Simulation summary

We ran HSE on Rh substituting for Lu in LuTaO4 [P2/c] (1 in 4) and found that its energy of substitution is 8.1 eV.
When Fe<sub>Pd</sub> (site 2 of 3) in PtPd<sub>5</sub> [P-6m2] (1 in 45) is calculated with r2SCAN+rVV10 (remark: doubtful: it includes the strain energy of another functional's geometry), the energy of substitution is -1.6 eV.
When Al substituting for Ni (site 1 of 2) in TiNi2 [P63/mmc] (1 in 24) is calculated with SOGGA, the energy of substitution is -0.7 eV.
We ran HSE on Hg substituting for Al in Pt2CuAl [P4/mmm] (1 in 8) and found that its energy of substitution is 2.7 eV.
We ran rMS-RPBEl on N<sub>O</sub> (2-fold site) in GdSeO<sub>3</sub>Cl [Pnma] (1 in 12) (remark: doubtful: it includes the strain energy of another functional's geometry) and found that its energy of substitution is 4.6 eV.
When Ni<sub>Pd</sub> (6-fold site) in LuPdAl [P31m] (1 in 9) is calculated with r²SCAN, the energy of substitution is 0.7 eV.
When N<sub>O</sub> (site 1 of 5) in Sr<sub>4</sub>Ti<sub>4</sub>O<sub>11</sub> [Pmm2] (1 in 22) is calculated with HSE (remark: doubtful: it includes the strain energy of another functional's geometry), the energy of substitution is 3.0 eV.
When Zn<sub>V</sub> in zircon-type YVO<sub>4</sub> (1 in 8) is calculated with r²SCAN, the energy of substitution is 10.9 eV.
We ran PET-OMat-S (machine-learned potential) on Cl<sub>S</sub> (site 1 of 4) in TiMo<sub>3</sub>S<sub>4</sub>Se<sub>4</sub> [P3m1] (1 in 16) (remark: doubtful: it includes the strain energy of another functional's geometry) and found that its energy of substitution is 0.5 eV.
When Mo substituting for Nb in NbAu [Cmme] (1 in 16) is calculated with GGA-PBEsol, the energy of substitution is 0.4 eV.
When S substituting for C in LuB2C [Pbam] (1 in 8) is calculated with r2SCAN+SOC (remark: doubtful: it includes the strain energy of another functional's geometry), the energy of substitution is 2.0 eV.
When Sn<sub>Si</sub> in Be<sub>2</sub>Si<sub>2</sub>P<sub>3</sub>As [C2] (1 in 16) is calculated with r2SCAN+SOC (remark: doubtful: it includes the strain energy of another functional's geometry), the energy of substitution is 0.8 eV.
We ran r2SCAN+SOC on Na substituting for Nb (5-fold site) in Ba2Nb5O9 [P4/mmm] (1 in 10) and found that its energy of substitution is 0.9 eV.
We ran r²SCAN on Ti<sub>Mo</sub> in Ta<sub>4</sub>Mo<sub>2</sub>RuCo [R-3m] (1 in 8) and found that its energy of substitution is 0.9 eV.
We ran SevenNet-l3i5 (machine-learned potential) on Sn substituting for As (site 2 of 3) in Ca2TiNi3As4 [C222] (1 in 12) and found that its energy of substitution is 0.7 eV.
When Ag<sub>Pt</sub> (6-fold site) in Y<sub>6</sub>Pt<sub>13</sub>Ga<sub>4</sub> [Im-3m] (1 in 26) is calculated with GGA-PBEsol, the energy of substitution is 2.2 eV.